{"formula": "tetragonal YNb₂Al₄ intermetallic", "sg": "I4/mmm", "case": "tantalum substitutional on niobium, substitution level 1/8", "xc": "r2SCAN+SOC", "density of states within about 0.4 eV of the Fermi energy [states/eV per atom]": 0.537}
{"formula": "tetragonal Ti₂Ta₂NbRu₅ intermetallic", "sg": "P4/mmm", "case": "iron substitutional on ruthenium (13-fold site), substitution level 1/20", "xc": "DFT (PBEsol)", "density of states within about 0.4 eV of the Fermi energy [states/eV per atom]": 0.666, "degree of spin polarisation around EF [%]": 1.14, "total magnetization of the cell [μ_B]": 1.57, "largest single-site spin moment (m_max) [μ_B]": 1.549}
{"formula": "L21 AlCo₂Ta", "case": "niobium substitutional on aluminum, substitution level 1/8", "xc": "DFT (PBEsol)", "density of states within about 0.4 eV of the Fermi energy [states/eV per atom]": 0.627, "degree of spin polarisation around EF [%]": 6.90, "total magnetization of the cell [μ_B]": 17.57, "largest single-site spin moment (m_max) [μ_B]": 1.149}
{"formula": "orthorhombic hafnium zirconium oxide (Hf₃Zr₅O₄)", "sg": "Imm2", "xc": "DFT (PBEsol)", "density of states within about 0.4 eV of the Fermi energy [states/eV per atom]": 0.519, "maximum phonon frequency at Γ (simulation cell) [cm^-1]": 521.9, "excess enthalpy over a mechanical mixture of P42/mnm Zr₂O and P42/mnm Hf₂O [meV/atom]": -0.153}
{"formula": "orthorhombic TaPd₂ intermetallic", "sg": "Immm", "case": "nickel substitutional on palladium, substitution level 1/18", "xc": "DFT (r2SCAN)", "density of states within about 0.4 eV of the Fermi energy [states/eV per atom]": 0.563}
{"formula": "trigonal CoCu intermetallic", "sg": "P3m1", "case": "nickel substitutional on copper (site 4 of 4), x_Ni = 25%", "xc": "hybrid DFT (HSE06)", "density of states within about 0.4 eV of the Fermi energy [states/eV per atom]": 0.340, "degree of spin polarisation around EF [%]": -35.43, "total magnetization of the cell [μ_B]": 8.727, "largest single-site spin moment (m_max) [μ_B]": 2.168}
{"formula": "monoclinic ZrPS", "sg": "C2/m", "case": "neutral interstitial nitrogen atom, 30-atom supercell", "xc": "DFT (r2SCAN)", "density of states within about 0.4 eV of the Fermi energy [states/eV per atom]": 0.139}
{"formula": "rhombohedral Cu₄Al₃ intermetallic", "sg": "R3m", "case": "zinc substitutional on aluminum (site 3 of 3), x_Zn = 16.7%", "xc": "rMGGAC", "density of states within about 0.4 eV of the Fermi energy [states/eV per atom]": 0.264}
{"formula": "hexagonal CaCu₂Zn₃ intermetallic", "sg": "P6/mmm", "case": "neutral zinc-on-copper antisite defect, 36-atom supercell", "xc": "DFT (r2SCAN)", "density of states within about 0.4 eV of the Fermi energy [states/eV per atom]": 0.419}
{"formula": "monoclinic TiMo₂Al₈ intermetallic", "sg": "Cm", "case": "chromium substitutional on molybdenum (next to 12 Al), substitution level 1/10", "xc": "DFT (r2SCAN)", "density of states within about 0.4 eV of the Fermi energy [states/eV per atom]": 0.421}
{"formula": "triclinic Ta₂Hf₃S₂Se₈", "sg": "P1", "case": "iodine substitutional on selenium (site 1 of 8), substitution level 1/16", "xc": "HISS", "density of states within about 0.4 eV of the Fermi energy [states/eV per atom]": 0.125}
{"formula": "TaNb2MoS8", "sg": "Pmm2", "xc": "LDA (VWN)", "density of states within about 0.4 eV of the Fermi energy [states/eV per atom]": 0.587}